1. Ac6O5I6 [Pmm2, orthorhombic]: rev-vdW-DF2 mean atomic volume 29.2 A^3/atom
2. Co2Fe3B5O15 [C2/c, monoclinic]: r2SCAN+U magnetic moment 0.00 μB per atom
3. ZrGa3 [I4/mmm], (101) surface: r2SCAN surface energy 1.29 J/m^2
4. Lu2OCl4 [P42/n, tetragonal]: r2SCAN ρ 5.39 g/cm³, energy above the convex hull of competing phases 123 meV atom⁻¹, cohesive energy of the solid 5.18 eV/atom